Interstitial He in KTi6Ru6Al2Bi2 (P-4m2) was studied in r2SCAN, where its interstitial helium binding energy equals -0.64 eV, its volume occupied by a single inserted He atom equals 13.5 Å3 and its change in the cell's net magnetic moment due to a single helium interstitial equals 0.00 μB. Within r2SCAN, the iron cobalt phosphide FeCoP (#189) is found to have a B_0 of 200 GPa. the strontium zinc aluminum phosphide Sr18Zn34Al3P35 (#156) was studied in LAK, where its formation energy equals -0.8 eV atom⁻¹. Within vdW-DF-cx, MgHg2 (R3m) is found to have a theoretical band-gap energy of 0.0 eV. Experiment gives MgHg2 (tI6 (MoSi2), I4/mmm) a band gap of 0 eV (a metal, no gap).